Q: What does r2SCAN give for orthorhombic Zn₄PdTi₅ [No. 47]?
A: The shortest Ti–Zn distance is 2.78 angstrom and the shortest Ti–Pd distance is 2.79 angstrom.

Task: estimate the r2SCAN with spin–orbit coupling result for Sn3Se2Cl2 [C2/m].
Answer: SOC-induced valence-band spin splitting 0.00 meV, valence-band spin-splitting constant 0.00 eV Å, conduction-electron spin splitting 0.00 meV and spin-splitting strength α in the conduction band 0.00 eV Å

Q: What does r2SCAN give for orthorhombic Ni₄Sc₅Ge₄Si₂ [No. 71]?
A: The scandium 3d density of states at the Fermi energy per eV per scandium atom is 0.50, the nickel 3d density of states at the Fermi energy per eV per nickel atom is 0.29, the germanium 4s density of states at the Fermi energy per eV per germanium atom is 0.010, the germanium 4p density of states at the Fermi energy per eV per germanium atom is 0.16 and the silicon 3p density of states at the Fermi energy per eV per silicon atom is 0.089.

Task: estimate the r2SCAN+U result for monoclinic Na₅CoO₅C [No. 3].
Answer: E above hull 37 meV/atom and mass per unit volume 2.46 g/cm³